Computed values

| Formula | Space group | Theory | Result |
|---|---|---|---|
| AgLaO8SSe | P3m1 | GGA-PBEsol | cell volume per atom 15.5 Å³/atom |
| Pd5Zn2Si | Pbam | PET-OMAD-S (machine-learned potential) | compression modulus 168 GPa |